Simulation summary

Sr2OF2 (Cmmm) | LAK | electron effective mass: 0.55 m_0
rhombohedral In₅P₄As (R3m), +6.75% shear deformation between [0001] and [11̄00] | GFN1-xTB (tight binding) | E_strained − E_unstrained: 7.256 meV atom⁻¹ | shear stress component: 1.278 GPa
monoclinic Ga₆PAs₃Sb₂ (Cm) | LDA (remark: doubtful: it includes the strain energy of another functional's geometry) | ΔEf: 0.00 eV/atom
orthorhombic GaYN₂ (Pmc2₁) | PBE | direction-averaged hole mass mh (harmonic mean): 1.215 m_0
orthorhombic calcium carbonate (Pnma) | r2SCAN | electron effective mass: 1.32 m_0
rhombohedral strontium nitride chloride (R3̄m) | PBEsol | computed energy band gap: 1.83 eV
trigonal ScInGa₂O₆ (P3m1), at p = 6 GPa | PBEsol | average volume per atom: 11.2 Å³ per atom
SnGaSbTe₄, freestanding sheet | PBE (remark: doubtful) | electron work function: 4.64 eV